DFT results

Calculations on orthorhombic ordered Hf0.75Ti0.25O2 (space group Immm) with PBEsol yield a hole mass (harmonic mean over directions) of 1.965 m_e.
With GFN1-xTB (tight binding), we obtain for monoclinic HfGeSi4N8 (space group Pm) (-2.4% equibiaxial strain in (001)) (remark: doubtful) a hole mass (harmonic mean over directions) of 2.317 m_e.
Calculations on 2H-AlN (-2.4% equibiaxial strain in (10-10)) with WC yield a hole mass (harmonic mean over directions) of 0.655 m_e.
With PBEsol, we obtain for rhombohedral ordered Sn0.2Si0.8C (space group R3m) (-1.5% axial strain in the [11-20] direction) a hole mass (harmonic mean over directions) of 0.595 m_e, an energy relative to the unstrained cell of 3.257 meV/atom and a uniaxial stress, positive in tension of -6.085 GPa.
With vdW-DF-cx, we obtain for tetragonal Sn5MgO6 (space group P4mm) a hole mass (harmonic mean over directions) of 1.486 m_e.
Calculations on tetragonal Al2LuLaO6 (space group I-42m) with r2SCAN+rVV10 yield a hole mass (harmonic mean over directions) of 1.142 m_e.
With PBE+D3(BJ), we obtain for trigonal Sn3TiS4Se4 (space group P3m1) (+1.5% equibiaxial strain in (0001), other strain components zero) (remark: doubtful: the gap is so narrow that the bands may be inverted) a hole mass (harmonic mean over directions) of 1.175 m_e.
With r²SCAN, we obtain for monoclinic V2ZnO6 (space group C2) (+2.25% equibiaxial strain in (001), other strain components zero) a hole mass (harmonic mean over directions) of 2.369 m_e.
Calculations on ScInN2 (space group P4/mmm) (-1.5% uniaxial strain along [001]) with PBE (remark: doubtful) yield a hole mass (harmonic mean over directions) of 0.602 m_e.
Calculations on monoclinic ordered Hf0.5Zr0.5O2 (space group Pc) with r²SCAN yield a hole mass (harmonic mean over directions) of 1.825 m_e.
Calculations on tetragonal ordered Sn0.1Si0.9 (space group I-4m2) with GFN1-xTB (tight binding) yield a hole mass (harmonic mean over directions) of 0.250 m_e.
Calculations on orthorhombic Mg4Cd3O7 (space group Imm2) (-0.5% axial strain in the [010] direction) with LDA yield a hole mass (harmonic mean over directions) of 1.309 m_e, an energy relative to the unstrained cell of 0.095 meV/atom and a uniaxial stress, positive in tension of -0.475 GPa.
Calculations on tetragonal SnPbSr2O6 (space group I4/m) (at p = 6 GPa) with PBE+D3 yield a hole mass (harmonic mean over directions) of 1.533 m_e.
With revPBE, we obtain for alpha-CoNaO2 (at p = 20 GPa) a hole mass (harmonic mean over directions) of 3.632 m_e.
Calculations on Ga8SnGeO16 (space group P-1) (-3% biaxial strain in the (010) plane, other dimensions held) with r²SCAN (remark: doubtful) yield a hole mass (harmonic mean over directions) of 3.083 m_e.
Calculations on Li2CdGeO4 (space group C2/m) with PBEsol+D3(BJ) yield a hole mass (harmonic mean over directions) of 1.443 m_e.
Calculations on tetragonal ordered Mg0.6Zn0.4S (space group I4/mmm) (at p = 20 GPa) with PBE yield a hole mass (harmonic mean over directions) of 0.442 m_e.
Calculations on monoclinic AlScYN3 (space group C2/m) with MS2 yield a hole mass (harmonic mean over directions) of 0.416 m_e.
With PBEsol, we obtain for a freestanding sheet of Bi5SbSeTe8 (in-plane strain: +1%, biaxial) a hole mass (harmonic mean over directions) of 0.594 m_e, an energy relative to the unstrained cell of 1.392 meV/atom and a mean in-plane stress, positive in tension of 0.704 N/m.
With revPBE, we obtain for monoclinic Ga4TeSe2S (space group Cm) a hole mass (harmonic mean over directions) of 0.400 m_e.
With PBEsol, we obtain for CaZrO2Se (space group P4/mmm) (remark: doubtful) a hole mass (harmonic mean over directions) of 1.633 m_e.
Calculations on SnGeS2 (space group Pmn21) with TPSS yield a hole mass (harmonic mean over directions) of 0.376 m_e.
With LAK, we obtain for orthorhombic ZrPbO3 (space group Amm2) (-0.8% equibiaxial strain in (001)) a hole mass (harmonic mean over directions) of 0.642 m_e, an energy relative to the unstrained cell of 1.800 meV/atom and a mean in-plane stress, positive in tension of -2.187 GPa.
With r²SCAN, we obtain for tetragonal CuLaOSe (space group P4/nmm) a hole mass (harmonic mean over directions) of 0.676 m_e. Experiment gives CuLaOSe (P4/nmm) a hole mass of 1.6 m_e (film, 1.7e+21 carriers per cm³, Mg-doped, degenerate, Drude analysis with Hall data, free-carrier absorption).
Calculations on cubic MnMg3O4 (space group Pm-3m) (+1% equibiaxial strain in (001)) with PBEsol (remark: doubtful) yield a hole mass (harmonic mean over directions) of 1.378 m_e.
With GLLB-SC, we obtain for vacancy-ordered double perovskite SnRb2Br6 (space group Fm-3m) (+0.5% equibiaxial strain in (110)) (remark: doubtful) a hole mass (harmonic mean over directions) of 1.538 m_e.
With rev-vdW-DF2, we obtain for monoclinic Al4GaYN6 (space group Cm) (-0.5% equibiaxial strain in (001)) (remark: doubtful) a hole mass (harmonic mean over directions) of 3.119 m_e.
With PBE+D3, we obtain for rhombohedral Ge2SiN4 (space group R3m) (+1.5% equibiaxial strain in (0001)) a hole mass (harmonic mean over directions) of 0.713 m_e.
With rev-vdW-DF2, we obtain for trigonal Mo3WSeTe7 (space group P3m1) (-1.5% equibiaxial strain in (0001)) (remark: doubtful) a hole mass (harmonic mean over directions) of 1.021 m_e.
Calculations on orthorhombic AlB7N8 (space group Imm2) (at p = 4 GPa) with PBE+D3(BJ) (remark: doubtful) yield a hole mass (harmonic mean over directions) of 1.292 m_e.
With rVV10, we obtain for trigonal ScGe2SbTe5 (space group P3m1) (strained +1.5% in shear between [1-100] and [0001]) a hole mass (harmonic mean over directions) of 0.161 m_e, an energy relative to the unstrained cell of 0.581 meV/atom and a shear stress of 0.408 GPa.
With PBEsol, we obtain for Mg2HgZnO4 (space group Amm2) (remark: doubtful) a hole mass (harmonic mean over directions) of 0.840 m_e.